First-principles data

NiAl (Pm-3m), Cl on Ni's site, CsCl type structure, 108-site supercell by r2SCAN meta-GGA => net Bader charge of chlorine -1.18 e, minimum Cl-Al distance 2.59 Å, Cl off-site displacement 0.00 Å, number of atoms in the first coordination shell around Cl 8, V$_{rel}$ 10.5 Å^3, isotropic part of the elastic dipole tensor 11.6 eV
adsorbate-free Ta (110) facet, Cl atom (in Cl4Ta; bonded to Ta, and to 2 Ta of the surface; one of 2 alike) of the adsorbed product of the step TaCl5 → TaCl4* + Cl*, 0.81 nm⁻² coverage by r²SCAN on r²SCAN+rVV10 geometries (remark: the product may have lower forms) => net Bader charge of the chlorine atom in the ground state -0.71 e, Cl Bader charge (core-hole state, incl. hole charge) -0.14 e, increase in the adsorbate's Bader electron population with the core hole (an overestimate of the charge transfer) 0.66
tantalum disilicide (P6$_2$22), Cl$_{i}$ migration, highest-lying saddle configuration for diffusion in 3D, chlorine neighboured by 5 Ta and 6 Si, host silicon dislodged from lattice sites by r2SCAN meta-GGA => net Bader charge of chlorine -0.77 e, chlorine atomic volume V from Bader partitioning 15.4 Å^3
a-SiO$_2$ with 2.1 OSiMe3/nm² and 2.1 OH/nm², Cl atom (bonded to Hf; Cl-Hf 2.40 Å; one of 2 alike) of intact adsorbed HfCl4, 0.69 nm⁻² coverage by r²SCAN on r²SCAN+rVV10 geometries (remark: one small patch, and a learned potential made the glass; the surface is metastable, as it has a lower form) => net Bader charge of the chlorine atom in the ground state -0.66 e, Cl Bader charge (core-hole state, incl. hole charge) 0.06 e, increase in the adsorbate's Bader electron population with the core hole (an overestimate of the charge transfer) 0.11
HfC (Fm-3m), interstitial Cl, another low site, Cl takes a site of C and pushes that atom out, Cl next to 6 Hf and 6 C, host C displaced off the lattice sites, 0.04 Å from the nearest ideal C site by r2SCAN meta-GGA => net Bader charge of chlorine -0.91 e, chlorine atomic volume V from Bader partitioning 16.3 Å^3
bare InAs(110), Cl atom (bonded to In of the surface) of the adsorbed product of the step TiCl4 → TiCl3* + Cl*, coverage 0.64 per nm² by r²SCAN on r²SCAN+rVV10 geometries (remark: the product may have lower forms) => net Bader charge of the chlorine atom in the ground state -0.63 e, Cl Bader charge (core-hole state, incl. hole charge) 0.05 e, increase in the adsorbate's Bader electron population with the core hole (an overestimate of the charge transfer) 0.25
bare Al(111), Cl atom (bonded to W) of intact adsorbed WCl5, coverage 0.91 per nm² by r²SCAN on r²SCAN+rVV10 geometries (remark: may be in another magnetic state) => net Bader charge of the chlorine atom in the ground state -0.54 e
adsorbate-free Rh (111) facet, Cl atom (in Cl4W; bonded to W, and to Rh of the surface; one of 3 alike) of the adsorbed product of the step WCl5 → WCl4* + Cl*, 1.01 nm⁻² coverage by r²SCAN on r²SCAN+rVV10 geometries (remark: the product may have lower forms) => net Bader charge of the chlorine atom in the ground state -0.47 e, Cl Bader charge (core-hole state, incl. hole charge) -0.01 e, increase in the adsorbate's Bader electron population with the core hole (an overestimate of the charge transfer) 0.77, spread of initial-state Cl 2p3/2 binding-energy shifts over like sites (maximum minus minimum) 0.34 eV
hydroxylated hexagonal La2O3(0001), with 10.0 OH per nm², Cl atom (bonded to Hf, and to La of the surface) of intact adsorbed HfCl4, coverage 0.83 per nm² by r²SCAN on r²SCAN+rVV10 geometries (remark: one of several forms of this termination; the surface is metastable, as it has a lower form; a bond of the surface opens; a little less sure, as it converged slowly) => Cl Bader charge (core-hole state, incl. hole charge) 0.03 e, increase in the adsorbate's Bader electron population with the core hole (an overestimate of the charge transfer) 0.16
rutile SnO$_2$(110) hydroxylated to 4.7 terminal OH and 4.7 bridging OH per nm², Cl atom (in Cl5Si2; bonded to Si; one of 5 alike) of the adsorbed product of the step O-H* + Si2Cl6 → O-Si(SiCl3)Cl2* + HCl (SiCl3 = trichlorosilyl), 0.78 nm⁻² coverage by r²SCAN on r²SCAN+rVV10 geometries (remark: the product may have lower forms) => net Bader charge of the chlorine atom in the ground state -0.73 e, Cl Bader charge (core-hole state, incl. hole charge) 0.02 e, increase in the adsorbate's Bader electron population with the core hole (an overestimate of the charge transfer) 0.07, spread of initial-state Cl 2p3/2 binding-energy shifts over like sites (maximum minus minimum) 0.29 eV